Simulation summary

1. ordered Zr0.5Ti0.5Se2 (P2/m), +1.5% biaxial strain in the (100) plane, other dimensions held: GGA-PBEsol density of electronic states g(E) within roughly 0.2 eV on either side of the Fermi level 0.145 states/eV per atom
2. Sc2Ge2S5 (P-3m1): DFT-LDA E_f -1.2 eV per atom
3. nickeline (nickel monoarsenide), -2.4% biaxial strain in the (0001) plane: DFT-LDA density of electronic states g(E) within roughly 0.2 eV on either side of the Fermi level 0.490 states/eV per atom, strain-induced change in total energy 12.50 meV per atom, mean in-plane stress σ∥ (positive = tensile) -6.391 GPa
4. Ga2AlP3 (I-4m2), +1.5% biaxial strain in the (001) plane, other dimensions held: MACE-MPA-0 (machine-learned potential) (remark: without LO-TO splitting) highest optical phonon frequency at Γ 412 cm^-1